tetragonal Ti4Nb4Mo in I4/mmm was studied in r2SCAN, where its mean net atomic charge of Ti from Bader analysis equals 0.84 e, its mean net atomic charge of Nb from Bader analysis equals -0.44 e and its mean net atomic charge of Mo from Bader analysis equals -1.60 e.